DFT results

Calculations on the reaction MoO2(acac)2(g) + 1/3 HCOOH(g) → Mo(s) + 11/3 CH3CHO(g) + 3 CO(g) (acac: acetylacetonate) with ωB97M(2) with measured sublimation enthalpies (remark: the same calculation in ωB97M-V missed its lab check) yield a heat of reaction at 298 K (ΔH) of 4.55 eV.